Simulation summary

1. Ba₃ZnTaNbO₉ [No. 156]: DD-PBE0 theoretical smallest direct gap 5.154 eV
2. Zr₂Ti₃Ge₄ [No. 14], at 2 GPa: DFT-r2SCAN lattice constant a 6.917 Å, lattice constant b 6.902 Å, lattice constant c 6.747 Å, density 6.757 g/cm³, mean distance to the nearest neighbour 2.588 Å, shortest distance from Ti to its first shell of neighbours 2.528 Å